We ran hybrid DFT (HSE06) on a neutral Al-on-Mg antisite (site 3 of 3) in orthorhombic Mg₅In₆Al [Immm] (cell size N_atoms = 36) and found that its DOS within ~0.4 eV of EF is 0.359 states/eV per atom.

We ran SOGGA on a neutral Ti vacancy in Zr4TiIn5 [P4/mmm] (40-atom cell) and found that its DOS within ~0.4 eV of EF is 0.708 states/eV per atom.

We ran AM05 on CsCl-type PdIn and found that its DOS within ~0.4 eV of EF is 0.374 states/eV per atom.

When Cu substituting for Fe in FeCo4Ga3 [P4/mmm] (1 in 4) is calculated with DFT (PBEsol), the DOS within ~0.4 eV of EF is 0.610 states/eV per atom, the degree of spin polarisation around EF is -11.95 % and the maximum local spin moment is 2.807 μB.